According to PET-MAD, on structures that it relaxed and DFT didn't, a (11-21)-oriented surface of hexagonal FeScGe in P-62m, #189 (remark: on the FeGe side of (11−21), next to Fe and Sc) has a barrier to splitting adsorbed CH4 by a learned potential, which relaxed the structures of 0.44 eV, a transition-state energy for splitting CH4 by a learned potential, which relaxed the structures of -0.10 eV and an energy of CH4's fragments side by side by a learned potential, which relaxed the structures of -1.80 eV.